{"compound": "orthorhombic B3Ni4", "system": "(013) surface plane, spin polarization neglected", "method": "r²SCAN", "surface energy σ [J/m^2]": 2.22}